DFT results

Within r2SCAN meta-GGA, the ZrNF(011) surface in P21/c (outermost layer F, subsurface ZrN2) is found to have a change in distance of the outermost F atoms from the slab midplane on relaxation of -0.21 angstrom.

the Pt2YB2C(101) surface in I4/mmm (outermost layer a half layer of Y, subsurface Pt) was studied in r2SCAN meta-GGA, where its change in distance of the outermost Y atoms from the slab midplane on relaxation equals -0.41 angstrom.

The (10-1) surface of ZrNbCo2 in P21/m (ending in Co over Zr) was studied in r2SCAN meta-GGA, where its change in distance of the outermost Co atoms from the slab midplane on relaxation equals -0.16 angstrom.

the InCuTe2(001) surface in I-42d (outermost layer a half layer of Te, subsurface CuIn) was studied in r²SCAN+rVV10, where its change in distance of the outermost Te atoms from the slab midplane on relaxation equals -0.09 angstrom.